At the DFT-LDA level, the (110) surface of Zr4RuRh (P4/mmm) (9.3 Å film) (remark: doubtful: it includes the strain energy of another functional's geometry) shows a surface energy γ of 1.93 J/m2.

According to r²SCAN, a (1 0 1)-oriented tetragonal Hf5Te4 surface (I4/m) (thickness t = 14.1 Å) has a surface energy γ of 1.18 J/m2.

At the GGA-PBEsol level, the (100) surface of Rh2Pt (Pnma) (5.4 Å film) shows a surface energy γ of 2.77 J/m2.

At the optB88-vdW level, a (11-20)-oriented rhombohedral CaZnSbH surface (R-3m) (thickness t = 6.5 Å) (remark: doubtful: it includes the strain energy of another functional's geometry) shows a surface energy γ of 0.69 J/m2.

At the r²SCAN level, a (0 1 0)-oriented orthorhombic MgRhSi2 surface (Cmcm) (thickness t = 13.4 Å) shows a surface energy γ of 1.23 J/m2.

At the GGA-PBEsol level, a (1 0 0)-oriented tetragonal SrPdCuAsSb surface (P4/nmm) (thickness t = 9.0 Å) shows a surface energy γ of 0.77 J/m2.

According to GGA-PBEsol, a (0001)-oriented β-U2N3 surface (thickness t = 11.3 Å) has a surface energy γ of 1.33 J/m2.

According to r²SCAN, a (1 1 0)-oriented tetragonal Hf4CN3 surface (P4/mmm) (thickness t = 6.8 Å) has a surface energy γ of 1.66 J/m2.

At the DFT-LDA level, a (11-20)-oriented rhombohedral MgPb2Sn2S5 surface (R3m) (thickness t = 4.0 Å) (remark: doubtful: it includes the strain energy of another functional's geometry) shows a surface energy γ of 0.38 J/m2.

At the r²SCAN level, a (0 0 1)-oriented monoclinic Ga4SiO8 surface (C2/m) (thickness t = 15.1 Å) shows a surface energy γ of 1.61 J/m2.

According to HSE, a (0 0 1)-oriented orthorhombic CoGeTe surface (Pbca) (thickness t = 5.5 Å) has a surface energy γ of 0.82 J/m2.

At the HSE level, a (1 0 0)-oriented tetragonal LaAg2Sn2 surface (I4/mmm) (thickness t = 4.5 Å) (remark: doubtful: it includes the strain energy of another functional's geometry) shows a surface energy γ of 0.94 J/m2.